First-principles data

At the r2SCAN+rVV10 level, the (210) surface of Cd4TeSe3 in P-43m (ending in half a plane of Se over Cd, Te (out of TeSe) and Cd, from the bulk band edges) shows an electron affinity of 5.43 eV. At the r2SCAN meta-GGA level, a (100) slab of triclinic CaAsO3 in P-1 (terminated by 2 O, with O beneath) shows a surface energy of 0.42 J/m2. According to CCSD(T) embedded in RPA+, sodium diffusing interstitially in tetragonal STO (q = +1) (remark: this method missed its lab check) has a migration barrier (in all three dimensions) of 0.96 eV. According to r2SCAN with HSE06 band edges, phosphorus-site germanium in hexagonal CaIn2P2 in P63/mmc (in the growth that favours it most) has a formation energy with Fermi level at valence band top (charge 0) of 0.52 eV and a formation energy with Fermi level at valence band top (charge -1) of 0.53 eV. According to HSE06 hybrid DFT, the (010) surface of BaIn2Te2S2 in Cccm (ending in half a plane of Ba over S, from the bulk band edges) has an electron affinity of 1.86 eV. At the r2SCAN meta-GGA level, a disordered solid solution of RuSi0.733Hf0.267 in Pm-3m shows a mean nearest neighbour distances (Ru–Si) of 2.58 Å and a mean nearest neighbour distances (Ru–Hf) of 2.67 Å. According to r2SCAN+rVV10, the (001) surface of SrLaGaS4 in P21/m (ending in Sr over S) has a surface energy of 0.62 J/m2. According to HSE06 hybrid DFT, a vacancy–lithium defect pair (V_Zn–Li_Zn) in zinc(II) selenide (remark: Li_Zn–v_Zn can rearrange into a lower defect) has a binding energy (positive if they attract) (Fermi level at mid-gap) of -0.71 eV, a binding energy (positive if they attract) (Fermi level at the conduction band's bottom) of -0.85 eV and a binding energy (positive if they attract) (between neutral defects) of 0.70 eV. According to r2SCAN meta-GGA, a dilute Hf impurity in rhombohedral Sc4SeS2 in R-3m (remark: it replaces Sc) has a heat of solution at saturation of 0.68 eV and a change of volume of -3.3 Å³ per solute atom. According to HSE06 hybrid DFT, tin-site cobalt in orthorhombic Cs2CdSn3Se8 in P212121 (site 4a at 0.23 0.43 0.98) has a transition level above valence band (0/-1) of 0.60 eV, a transition level below conduction band (0/-1) of 1.42 eV, a transition level above valence band (-1/-2) of 1.36 eV and a transition level below conduction band (-1/-2) of 0.65 eV. According to r2SCAN meta-GGA, a (10-11) slab of hexagonal Ti5Si3C in P63/mcm (terminated by half a plane of Ti2C, with TiSi beneath) has a surface energy of 2.29 J/m2. At the r2SCAN meta-GGA level, a magnesium–boron defect pair (Mg_B–B_N) in hexagonal boron nitride (remark: B_N–Mg_B(+3) may not be converged) shows a transition level above valence band (+3/+2) of 0.81 eV.